First-principles data

* interstitial H in amorphous In-Sn-Zn oxide (In:Sn:Zn = 3:1:2): HISS (remark: a learned potential made the glass; not checked against measurements; some of its traps are shallow in r2SCAN, and may ionise in a larger cell) sample-to-sample standard deviation of the ε(+1/-1) charge transition level, each charge state at its most stable site 0.16 eV
* interstitial H in non-crystalline SnO2: DD-PBE0 (remark: a learned potential made the glass; not checked against measurements) standard deviation σ over samples of the transition energy level ε(+1/-1), based on the energetically preferred site of each charge state, with q = -1 limited to hydride geometries 0.07 eV
* interstitial H in amorphous In-Si oxide (In:Si = 5:1): r2SCAN meta-GGA (remark: a learned potential made the glass; not checked against measurements; the RPA puts such levels lower in energy; some of its traps are shallow in r2SCAN, and may ionise in a larger cell) sample-to-sample standard deviation of the ε(+1/-1) charge transition level, each charge state at its most stable site 0.09 eV